Ca4H6BrCl (C2/m, no. 12); B3PW91; calculated smallest direct gap 3.204 eV
Na2SiAsP (Ima2, no. 46); DFT (r2SCAN); mean electron mass 0.66 m_e
AlIr7 (I4/mmm, no. 139), on the lattice of Ni7Al; DFT (LDA); calculated band gap 0.00 eV
Zr2Al2TeSe (P4mm, no. 99); DFT-PBEsol; volume 21.3 Å³/atom
GeCl2F2 (Fdd2, no. 43); r²SCAN+D3(BJ); energy of formation -1.81 eV/atom
Mg2ZrSnN4 (P2/m); MS-PBEl (remark: doubtful); mean electron mass 0.21 m_e
NiRhRu4 (P3m1, no. 156), at 2.5 GPa; hybrid DFT (HSE06); volume 12.8 Å³/atom
Nb5Ir4Pd (P4/mmm), +1% uniaxial strain along [001]; DFT (r2SCAN); calculated band gap 0.00 eV
MoNb5 (P-3m1, no. 164); DFT (LDA); density of states within about 0.2 eV of the Fermi level 1.226 states/eV per atom
Au2AgCsSe2 (C2/m, no. 12); DD-RSH-CAM; calculated smallest direct gap 3.520 eV
AlCu3Ni3Rh (R3m, no. 160); MACE-MPA-0 (machine-learned potential); elastic constant C11 279.3 GPa; elastic constant C12 127.2 GPa; elastic constant C13 80.67 GPa; elastic constant C33 285.5 GPa; elastic constant C44 31.46 GPa
Bi4As2Se3 (P-3m1, no. 164); MACE-MPA-0+D3(BJ) (machine-learned potential); shear modulus (Hill average) 16.98 GPa; Young's modulus (Hill average) 44.95 GPa; elastic constant C11 75.35 GPa; elastic constant C12 32.65 GPa; elastic constant C13 33.25 GPa; elastic constant C33 46.09 GPa
TiSnPt2S8 (C2/m); DFT-PBEsol (remark: doubtful); hole mass (harmonic mean over directions) 0.599 m_e
PbNi6Ti (P4/mmm, no. 123), on the lattice of TiNi6Ge; rMS-RPBEl; density of states within about 0.2 eV of the Fermi level 0.430 states/eV per atom
La3Cu2Ga2 (C2/m); r²SCAN+SOC; density of states within about 0.2 eV of the Fermi level 0.759 states/eV per atom
Cu3Zn4 (I4/mmm, no. 139); PET-MAD-S 1.6 (machine-learned potential); elastic constant C11 110.4 GPa; elastic constant C12 112.0 GPa; elastic constant C13 100.4 GPa; elastic constant C33 130.7 GPa; elastic constant C44 77.16 GPa
C2H2N2S2 (Pbca, no. 61), at 3 GPa; CHGNet 0.3.0+D3(BJ) (machine-learned potential); lowest optical phonon at the zone centre (negative if imaginary) 32.87 cm⁻¹
Sc2TiCu (P4/mmm), -1.5% uniaxial strain along [001]; vdW-DF3-opt2; volume 18.2 Å³/atom
NbTeSe (P-3m1, no. 164); vdW-DF; density of states within about 0.4 eV of the Fermi level 0.614 states/eV per atom
Fe5Ni6Al (Immm), +1.5% uniaxial strain along [001]; hybrid DFT (HSE06); net moment 1.58 μB/atom
Ba2CuPd3Zn4 (C222), -1% uniaxial strain along [100]; hybrid DFT (HSE06); volume 21.5 Å³/atom
Au3Co2Ti3 (P-62m, no. 189), +1.12% shear strain between [11-20] and [0001]; LAK; density of states within about 0.2 eV of the Fermi level 0.656 states/eV per atom
CoMoV3Ti3 (R-3, no. 148); DFT (r2SCAN); density 6.538 g/cm³; mean distance to the nearest neighbour 2.423 Å; lattice constant a 6.784 Å; lattice constant c 17.25 Å; mean distance from the Co site to its 12 nearest neighbours 2.697 Å
zinc indium selenide (P-42m, no. 111); mTASK; hole mass (harmonic mean over directions) 0.409 m_e
NiRuVHf (P4mm, no. 99); DFT (r2SCAN); density of states within about 0.2 eV of the Fermi level 0.990 states/eV per atom; mean Fermi velocity 2.427 10⁵ m/s
W3SnSe5Te3 (P3m1, no. 156); r²SCAN+rVV10; energy of formation -0.10 eV/atom
Sn3Cu2AgS8 (R-3m), on the lattice of Ti3Cu2AgS8; MS-B86bl; calculated band gap 0.00 eV
Sn5S7 (P-3m1, no. 164), -0.8% biaxial strain in the (0001) plane; r²SCAN+rVV10; strain normal to the (0001) plane 0.871 %
RhPrSi (P4/nmm, no. 129); PET-OMat-S (machine-learned potential); shear modulus (Hill average) 41.46 GPa; Young's modulus (Hill average) 99.44 GPa; elastic constant C11 172.7 GPa; elastic constant C12 66.29 GPa; elastic constant C13 39.53 GPa; elastic constant C33 35.75 GPa
Al2Ca2Te5 (P-3m1, no. 164); rSCAN; hole mass (harmonic mean over directions) 0.496 m_e
NiMn4Ta5 (P4/mmm, no. 123); DFT (r2SCAN); volume 14.2 Å³/atom
Fe2La2O3S2 (I4/mmm, no. 139); DFT (r2SCAN) (remark: doubtful: two programs disagree under PBEsol); spin polarisation near the Fermi level -99.77 %